Simulation summary

| Formula | Space group | Theory | Result |
|---|---|---|---|
| Al$_3$SrGe$_3$ | R$\bar{3}$ | r2SCAN meta-GGA | absolute value of the nuclear quadrupole coupling constant of aluminum 0.886 MHz; maximum aluminum nuclear quadrupole resonance (NQR) frequency 0.256 MHz; electric field gradient V$_{zz}$ at Ge 4.34 ×10²¹ V/m²; η$_Q$(Ge) 0.79; absolute value of the nuclear quadrupole coupling constant of germanium 20.6 MHz; maximum germanium nuclear quadrupole resonance (NQR) frequency 3.24 MHz |
| Ag4AuBr5 | R3m | r²SCAN+rVV10 | n(Ag 4d) per atom summed over filled states 9.9; barycentre of the filled part of the Ag 4d band referenced to the valence band edge E$_v$ -2.80 eV; n(Au 5d) per atom summed over filled states 9.8; barycentre of the filled part of the Au 5d band referenced to the valence band edge E$_v$ -2.65 eV; n(Br 4p) per atom summed over filled states 5.5; barycentre of the filled part of the Br 4p band referenced to the valence band edge E$_v$ -3.40 eV |
| Nb4ZnGaC2 | P-6m2 | r2SCAN meta-GGA | L* 73; a* coordinate in CIELAB color space 2; CIELAB yellow-blue coordinate b* -6; C* value in CIELAB color space 6 |
| PuCu$_2$LaO$_2$Te$_2$ | P4mm | r²SCAN shifted to the HSE06 gap | theoretical blueshift of the absorption onset from the bandgap 0.03 eV; energy at which direct absorption first reaches 10 per micrometre 3.56 eV; α$_{dir}$(589 nm) 4.5 per μm; theoretical maximum power conversion efficiency of a 0.5 μm thick solar cell from direct absorption 23.7 % |
| Ce2Br5F2 | Cmmm | r²SCAN+U | magnetic polarization J 0.039 T; electron spin polarisation at ε$_F$ 95 % |
| ScLa$_2$P$_3$ | P$\bar{3}$m1 | r2SCAN meta-GGA | formation energy per atom -1.72 eV per atom |
| La2Au2Ge3 | Cmcm | r2SCAN meta-GGA | intensity reflection coefficient at 450 nm 51 %; intensity reflection coefficient at 550 nm 51 %; intensity reflection coefficient at 633 nm 54 %; intensity reflection coefficient at 650 nm 55 % |
| Ba3Cu2Zn2Sb4 | P-3m1 | r²SCAN+rVV10 | Ba 5d projected DOS at the Fermi level (states/eV per Ba atom) 0.012; Cu 3d projected DOS at the Fermi level (states/eV per Cu atom) 0.014; Zn 3d projected DOS at the Fermi level (states/eV per Zn atom) 0.001; Sb 5s projected DOS at the Fermi level (states/eV per Sb atom) 0.004; Sb 5p projected DOS at the Fermi level (states/eV per Sb atom) 0.031 |
| NpRb$_2$Cl$_8$ | C2/m | r²SCAN+U | volume per atom 42.7 Å3/atom |
| alpha-PbAlO$_4$B | - | r2SCAN meta-GGA | hull distance 0.0 meV per atom; cohesive energy 5.96 eV per atom; ρ 6.32 g/cm³; SOC-corrected formation energy -2.493 eV per atom |
| Sn$_2$Au$_4$Y | R$\bar{3}$m | r2SCAN meta-GGA | n(Sn 5p) per atom summed over filled states 3.0; occupied Sn 5p band centre relative to E$_F$ -3.64 eV |
| MoTaTiO$_6$ | P$\bar{3}$1c | r²SCAN+U | total magnetic moment per atom 0.00 Bohr magnetons per atom |
| C$_9$H$_{12}$Cl$_2$NO$_4$P | P$\bar{1}$ | r²SCAN+rVV10 | hole mass 17° off the c-axis 9.9 m_0; m$_h$* at 12° from [1$\bar{1}$0] 22 m_0; hole effective mass m$_h$* at 25° from the (100) normal 40 m_0 |
| Mg8Pd2Al | C2/m | r2SCAN meta-GGA | absolute value of the nuclear quadrupole coupling constant of aluminum 3.44 MHz; maximum aluminum nuclear quadrupole resonance (NQR) frequency 1.03 MHz |
| Al$_3$Ru$_4$Ge | Pmmm | r2SCAN meta-GGA | G 118 GPa; Young's modulus 303 GPa; Poisson's ratio 0.28; ρ 8.72 g/cm³; K 228 GPa; universal anisotropy index (5G_V/G$_R$ + K$_V$/K$_R$ − 6) 0.03 |
| VZrB$_4$ | P6/mmm | r2SCAN meta-GGA | bulk modulus K 264 GPa |